CrN (space group I4/mmm), neutral N vacancy, 32-atom cell
functional: PBE
net spin moment of the cell: 0.851 μB
largest spin moment on one atom: 2.091 μB

MgCdSSe (space group Pmm2), $\mathrm{P_{S}}$, 1 in 8
functional: r2SCAN
net spin moment of the cell: 1 μB
largest spin moment on one atom: 0.384 μB

CrMn$_{2}$O$_{4}$ (space group C2/c), $\mathrm{N_{O}}$ (next to 2 Cr and 2 Mn), 1 in 16
functional: PBEsol
net spin moment of the cell: 7 μB
largest spin moment on one atom: 4.111 μB

rutile tin dioxide (space group P4$_{2}$/mnm), $\mathrm{N_{O}}$, under +3% of biaxial strain in the (001) plane, 6.25% N
functional: LDA
net spin moment of the cell: 1 μB
largest spin moment on one atom: 0.665 μB

GeSi$_{11}$ (space group P3m1), $\mathrm{P_{Si}}$ (site 3 of 11), 1 in 44
functional: PBEsol
remark: doubtful
net spin moment of the cell: 0.332 μB
largest spin moment on one atom: 0.015 μB

InGaAl2O6 (space group R3), Pb substituting for In, 1 in 4
functional: PBE
net spin moment of the cell: 0.926 μB
largest spin moment on one atom: 0.228 μB

AlInN$_{2}$ (space group P3m1), neutral $\mathrm{V_{Al}}$, 36-atom cell
functional: AM05
remark: doubtful: the moment doesn't fit the electron count, so bands are partly filled on this k-mesh
net spin moment of the cell: 2.818 μB
largest spin moment on one atom: 0.412 μB

Sb4SSe2Te3, Br substituting for Se (6-fold site) in a sheet, 1 in 4
functional: r2SCAN
remark: doubtful
net spin moment of the cell: 0.333 μB
largest spin moment on one atom: 0.027 μB

ZnMg$_{3}$S$_{4}$ (space group Cmmm), neutral $\mathrm{V_{Zn}}$, 32-atom cell
functional: mBJ
remark: doubtful
net spin moment of the cell: 1.998 μB

InScSi$_{2}$O$_{7}$ (space group C2), neutral $\mathrm{Sc_{i}}$, 33-atom cell
functional: LAK
net spin moment of the cell: 1 μB
largest spin moment on one atom: 0.449 μB

Ga$_{3}$AsSb$_{2}$ (space group Pm), $\mathrm{Ti_{Ga}}$ (site 3 of 6), 1 in 12
functional: r2SCAN
net spin moment of the cell: 0.926 μB
largest spin moment on one atom: 0.735 μB

calcium fluoride (space group Pnma), neutral $\mathrm{V_{Ca}}$, 24-atom cell
functional: PBEsol
net spin moment of the cell: 2 μB
largest spin moment on one atom: 0.344 μB

manganese sulfide (space group R$\bar{3}$m), neutral $\mathrm{V_{S}}$, 28-atom cell
functional: r2SCAN
net spin moment of the cell: 0.000 μB
largest spin moment on one atom: 4.320 μB

h-barium titanate, $\mathrm{In_{Ti}}$ (site 2 of 2), 1 in 6
functional: PBEsol
remark: doubtful
net spin moment of the cell: 0.000 μB
largest spin moment on one atom: 0.000 μB

NbTaN$_{2}$ (space group P$\bar{6}$m2), $\mathrm{Bi_{Nb}}$ (site 1 of 2), 1 in 12
functional: TPSS
remark: doubtful
net spin moment of the cell: 0.195 μB
largest spin moment on one atom: 0.038 μB

ReNCl4 (space group I4), neutral Cl-on-N antisite, 24-atom cell
functional: PBE
net spin moment of the cell: 1.994 μB
largest spin moment on one atom: 0.702 μB